DFT results

HfPtGe in No. 62, Vac_Ge (q = 0) defect, 24-atom cell, from the pure elements by vdW-DF3-opt1 (remark: doubtful: it includes the strain energy of another functional's geometry) -> formation energy 2.2 eV
Y2IrIn in No. 123, (110) facet, 12.1 Å film by BEEF-vdW -> work function 3.6 eV
Ti2Si3C5 in No. 119, Hf_Ti defect, 1 in 10 by r2SCAN -> a-axis lattice constant 3.163 Å, c lattice constant 23.00 Å, average nearest-neighbor distance at the 4-coordinate dopant site 2.124 Å, ΔV_atom/V_atom 0.797 %
CsK2Au3C6 in No. 12 by HSE06 -> mixing enthalpy with respect to P4/mmm CsAuC2 and P4/mmm KAuC2 12.25 meV atom⁻¹
Ti2Al in No. 189, (10-10) facet, 4.3 Å film by r²SCAN+D3(BJ)-ATM -> surface energy σ 2.0 J/m^2
SrAuZnSi2 in No. 119 by PBEsol -> cell volume per atom 19 Å³/atom
Ag2WSe4 in No. 121, atomically thin sheet, 2 layers by HSE06 -> E_vac − E_CBM 3.9 eV
Sc6GeSe2S3 in No. 12, Vac_Se (q = 0) defect, 36-atom cell, from the pure elements by PBEsol -> formation energy 3.6 eV
KSr2RuO5 in No. 71, (100) facet, 7.7 Å film by r2SCAN (remark: not the ground state) -> net magnetic moment μ 0.3 μB per atom
Rb2CaZn2Se2S2 in Cm by SevenNet-0 (machine-learned potential) -> Hill shear modulus 12.12 GPa, Young's modulus (Voigt–Reuss–Hill average) 31.20 GPa, maximum phonon frequency at Γ (simulation cell) 280.8 cm-1, mixing enthalpy with respect to C2/m Rb2CaZn2Se4 and C2/m Rb2CaZn2S4 3.176 meV atom⁻¹, Poisson's ratio (Voigt–Reuss–Hill average) 0.287, longitudinal wave speed c_L in a polycrystal 3.280 km/s
Te2As2Se, Vac_As (q = 0) defect in a sheet, 60-atom cell by r2SCAN (remark: doubtful: the cells may differ in a second way, such as a distortion that only some of them made, so their differences needn't come from the stated change) -> separation of the outermost nuclei along the surface normal 7.064 Å, mean outward relaxation of the nearest neighbours around the defect 0.171 Å, maximum change in position of a host atom 0.468 Å
Mg3CdSn2O8 in No. 6 by r²SCAN+D3(BJ)-ATM -> effective mass of electrons 0.30 m₀
AgFeS2O8 in No. 12, Mn_Fe defect, 1 in 4 by r²SCAN+rVV10 (remark: not the ground state) -> total spin magnetic moment of the cell 19 Bohr magnetons, maximum site-projected spin moment 4.076 Bohr magnetons
In6NP3As2 in No. 8 by r2SCAN -> a-axis lattice constant 15.26 Å, b lattice parameter 4.113 Å, c lattice constant 9.802 Å
Cr3W3Pt2 in No. 155 by HSE06 -> net magnetic moment μ 0.8 μB per atom
InSnSb in No. 186, (11-20) facet, 4.2 Å film by SOGGA (remark: doubtful) -> density of states within about 0.2 eV of the Fermi energy 0.448 states/eV per atom